compound & system & method & remark & result \\
\hline
bare, unpassivated (100) TiN & surface Ti atom (bonded to 5 N, and to Cl of the adsorbate; 0.1 Å above the adsorbate-free surface's top heavy atom) beside reacted HCl (split into Cl (on Ti) and H (on Ti)), coverage = 0.86/nm2 & r2SCAN ΔSCF on r2SCAN+rVV10 geometries & its lab check passed, but had no case like this; other products may be lower & Ti 2p3/2 core-level shift with respect to the substrate line 0.58 eV; Ti 2p3/2 BE shift from the substrate line (initial-state part only) 0.66 eV; final-state (screening) contribution to the Ti 2p3/2 binding energy shift from the substrate line -0.08 eV \\
bare C54-TiSi2(001) & surface Ti atom (bonded to 8 Si, and to F of the adsorbate; 0.1 Å above the adsorbate-free surface's top heavy atom; one of 4 alike) beside reacted MoF6 (split into F4Mo (on Si and Ti) and 2 × F (on Ti)), coverage 0.64 per nm² & RPBE ΔSCF on r2SCAN+rVV10 geometries & its lab check passed, but had no case like this; the thin slab distorts; the surface is metastable, as it has a lower form; other products may be lower & Ti 2p3/2 core-level shift with respect to the substrate line 0.87 eV \\
bare anatase TiO2(101) & surface Ti atom (bonded to 5 O, and to Cl of the adsorbate; 0.5 Å below the adsorbate-free surface's top heavy atom; one of 3 alike) beside the adsorbed product of the step HfCl3* → HfCl2* + Cl* (earlier: HfCl4 dissociates at its bond to Cl), coverage 0.86 per nm² & PBEsol ΔSCF on r2SCAN+rVV10 geometries & its lab check passed, but had no case like this; the product may have lower forms; less sure for a transition metal in a compound & Ti 2p3/2 core-level shift with respect to the substrate line -0.24 eV \\